Within DFT-r2SCAN, SrPdGa (Pnma, orthorhombic) is found to have a bulk resistivity times mean free path along the axis where the product is largest of 23.0 ×10⁻¹⁶ Ω m². Within DFT-r2SCAN, Li5NpN4 (Immm, orthorhombic) is found to have a Np 6d orbital occupancy per atom of 2.2, a mean energy of the filled neptunium 6d states measured from the valence band edge of -3.22 eV, a Np 5f orbital occupancy per atom of 3.8, a mean energy of the filled neptunium 5f states measured from the valence band edge of -1.69 eV, a N 2p orbital occupancy per atom of 4.1 and a mean energy of the filled nitrogen 2p states measured from the valence band edge of -2.12 eV. Ag2CuIBr2 (Cmc2_1, orthorhombic) was studied in r²SCAN+rVV10, where its CBM effective mass equals 0.21 m_e. Within r²SCAN+rVV10, Cs2RbAgCl4 (Cmcm, orthorhombic) is found to have a Cs 5p orbital occupancy per atom of 6.0, a mean energy of the filled cesium 5p states measured from the valence band edge of -6.49 eV, a Rb 4p orbital occupancy per atom of 6.0, a mean energy of the filled rubidium 4p states measured from the valence band edge of -9.32 eV, an Ag 4d orbital occupancy per atom of 9.9 and a mean energy of the filled silver 4d states measured from the valence band edge of -1.59 eV. Within DFT-r2SCAN, SrCu3Sb2 (C2/m, monoclinic) is found to have a ħω_p (intraband, unscreened) of 3.24 eV, a smallest eigenvalue of the unscreened plasma frequency tensor of 1.99 eV, an energy of the lowest-lying plasmon of 13.65 eV, a solar-weighted absorptance of an optically thick sample of 53 %, a luminous transmittance T_lum for a 10 nm thin film of 29 % and a hyperbolic window width of 0.00 eV. CrVO4-type titanium(III) orthophosphate (Cmcm, orthorhombic) was studied in r²SCAN+U, where its principal EFG component Vzz at the Ti site equals -4.54 ×10²¹ V/m², its quadrupole asymmetry parameter for titanium equals 0.54, its magnitude of the Ti quadrupole coupling constant equals 27.1 MHz, its max. NQR freq. (Ti) equals 5.63 MHz, its principal EFG component Vzz at the P site equals 0.60 ×10²¹ V/m² and its quadrupole asymmetry parameter for phosphorus equals 0.97. Na4IrO4 (I4/m, tetragonal) was studied in DFT-HSE06, where its computed Eg equals 2.39 eV. Ni2Pd3Au (P4/mmm, tetragonal) was studied in DFT-r2SCAN, where its ρ equals 12.5 g cm⁻³.